fcc iridium, Pt at a substitutional site, 1 in 27
functional: DFT (PBEsol)
electronic density of states near the Fermi level (within about 0.4 eV): 0.903 states/eV per atom

tetragonal ordered InAs₀.₈Sb₀.₂ (I4̄m2, tetragonal), Sn-on-In substitution (site 1 of 3), 10% Sn
functional: DFT (PBE)
calculated gap between the highest occupied and lowest unoccupied levels: 0.000 eV

monoclinic ordered In₀.₂Ga₀.₄Al₀.₄As(010) surface (Cm, monoclinic), 8.2 Å film
functional: DFT-LDA
valence band maximum below the vacuum level: 5.2 eV

trigonal MoTaS₂Se₂ (P3m1, trigonal), P-on-S substitution (next to 3 Mo), under -1.5% of biaxial strain in the (0001) plane, 1 in 8
functional: PBE+D3(BJ)
a: 3.241 Å
unit-cell parameter c: 12.26 Å
mean distance between the dopant and its 3 nearest neighbours: 2.407 Å
volume change per atom: -1.178 %

monoclinic ordered W₀.₈Mo₀.₂(100) surface (C2/m, monoclinic), 12.9 Å film
functional: DFT (PBEsol)
surface energy: 3.8 J m⁻²

AlB2-type hafnium diboride, Mg-on-Hf substitution, 25% Mg
functional: rSCAN
electronic density of states near the Fermi level (within about 0.4 eV): 0.136 states/eV per atom

monoclinic ordered Sn₀.₅Si₀.₅O₂(010) surface (P2₁/c, monoclinic), 6.8 Å film
functional: PBEsol+D3
EA: 5.8 eV

monoclinic NbNiO₄(001) surface (P2/c, monoclinic), 9.9 Å film
functional: DFT (PBEsol)
highest spin moment of any atom: 0.712 μB

monoclinic Zr₂HfSi₃O₁₂ (P2, monoclinic)
functional: SevenNet-0 (machine-learned potential)
vt (polycrystal): 2.618 km s⁻¹
Debye temperature derived from elastic moduli: 341.4 K

trigonal ordered SnS₁.₅Se₀.₅ (P3m1, trigonal), Br-on-S substitution (site 2 of 3), under -1% of biaxial strain in the (0001) plane, 8.33% Br
functional: PBE+D3(BJ)
a: 3.669 Å
unit-cell parameter c: 12.02 Å
mean distance between the dopant and its 3 nearest neighbours: 2.851 Å
volume change per atom: 1.956 %

monoclinic Cr₃S₄(001) surface (C2/m, monoclinic), 10.4 Å film
functional: DFT (PBE)
remark: not the ground state; doubtful: it includes the strain energy of another functional's geometry
surface energy: 1.3 J m⁻²

hexagonal MoSeTe (P6̄m2, hexagonal), P-on-Se substitution, under -2.4% of biaxial strain in the (0001) plane, 25% P
functional: rev-vdW-DF2
a: 3.334 Å
unit-cell parameter c: 13.43 Å
mean distance between the dopant and its 3 nearest neighbours: 2.409 Å
volume change per atom: -2.028 %

trigonal ordered Si₀.₅Ge₀.₂₅Sn₀.₂₅ (P3m1, trigonal), neutral Si on the Sn site, 36-atom cell, from the pure elements
functional: DFT (r2SCAN)
defect formation enthalpy ΔHf: -0.4 eV

rhombohedral ordered GeTe₀.₇₅Se₀.₂₅ (R3m, rhombohedral)
functional: DFT (PBEsol)
remark: doubtful: it includes the strain energy of another functional's geometry
enthalpy of formation: -0.1 eV/atom

triclinic Al₁₀InYN₁₂ (P1̄, triclinic)
functional: BLYP
remark: doubtful: it includes the strain energy of another functional's geometry
enthalpy of formation: -1.0 eV/atom

TiSnS2Se2 (C2/m)
functional: DFT (r2SCAN)
electronic density of states near the Fermi level (within about 0.2 eV): 0.221 states/eV per atom

BiSbSe₂Te, neutral Se monovacancy (next to 2 Bi and 1 Sb) in a sheet, 20-atom cell
functional: DFT-LDA
EA: 4.7 eV

orthorhombic NiCo₃Si₈ (Cmmm, orthorhombic), neutral Co monovacancy (site 2 of 2), 24-atom cell
functional: DFT-LDA
electronic density of states near the Fermi level (within about 0.4 eV): 0.285 states/eV per atom

In3TeSeS (Cm), sheet, 1 layer
functional: DFT-LDA
remark: doubtful
orientationally averaged effective hole mass (harmonic average): 3.173 m0

orthorhombic NbMo₂VO₈ (Cmm2, orthorhombic)
functional: r²SCAN+rVV10
electronic density of states near the Fermi level (within about 0.4 eV): 0.397 states/eV per atom

3R-calcium disilicide, neutral Ca monovacancy, under -1.2% of biaxial strain in the (0001) plane, 48-atom cell
functional: DFT (PBEsol)
avg. 1NN radial relaxation around the defect (+ outward, − inward): 0.006 Å
displacement d_max of the most displaced host atom: 0.097 Å

trigonal ordered Cd₀.₅Hg₀.₅S₀.₅Se₀.₅ (P3m1, trigonal)
functional: DFT (r2SCAN)
calculated width of the largest electronic gap close to EF: 0.214 eV
calculated gap between the highest occupied and lowest unoccupied levels: 0.214 eV

orthorhombic PtW(001) surface (Pmma, orthorhombic), 15.0 Å film
functional: DFT (PBE)
surface energy: 2.2 J m⁻²

orthorhombic ordered Ru₂Ge₀.₅Si₀.₅ (Pmn2₁, orthorhombic)
functional: MACE-MPA-0 (machine-learned potential)
enthalpy of formation: -0.2 eV/atom

CdCl2-type cobaltous chloride (R3̄m, rhombohedral), 2D sheet, 2 layers
functional: rev-vdW-DF2
mean NN distance: 2.415 Å
thickness t measured between outermost atomic centres: 8.456 Å
average interlayer distance d: 5.766 Å

hafnium(IV) selenide, Ti-on-Hf substitution in a sheet, 1 in 12
functional: DFT (PBE)
valence band maximum below the vacuum level: 5.4 eV

WZrS3Se (P3m1), neutral W vacancy, 24-atom cell, from the pure elements
functional: PBE+D3(BJ)
defect formation enthalpy ΔHf: 5.0 eV

monoclinic ordered W₀.₅Mo₀.₅S₀.₅Te₁.₅ (C2/m, monoclinic), 2D sheet, 1 layer
functional: DFT (r2SCAN)
remark: doubtful
valence band maximum below the vacuum level: 4.8 eV

tetragonal MnLi₄Na₂Cl₈ (I4/mmm, tetragonal)
functional: DFT-LDA
net spin moment: 0.3 μ_B/atom

monoclinic Cu₂AgNi (P2₁/m, monoclinic)
functional: EAM (force field)
Voigt–Reuss–Hill shear modulus: 28.04 GPa
Young's modulus (Voigt–Reuss–Hill average): 77.87 GPa
Poisson's ratio (Hill): 0.389
polycrystalline longitudinal sound velocity: 4.109 km s⁻¹
vt (polycrystal): 1.753 km s⁻¹
Debye temperature derived from elastic moduli: 248.6 K

trigonal Zn₃SeTe₂ (P3m1, trigonal)
functional: PET-MAD-S 1.6 (machine-learned potential)
single-crystal elastic constant C44: 23.27 GPa
Poisson's ratio (Hill): 0.281
polycrystalline longitudinal sound velocity: 3.914 km s⁻¹
vt (polycrystal): 2.160 km s⁻¹
Debye temperature derived from elastic moduli: 240.2 K

trigonal ordered GaTe₀.₂₅Se₀.₂₅S₀.₅ (P3m1, trigonal), Al-on-Ga substitution (site 4 of 4), 1 in 16
functional: vdW-DF-C09
remark: doubtful: it includes the strain energy of another functional's geometry
substitutional energy: -0.5 eV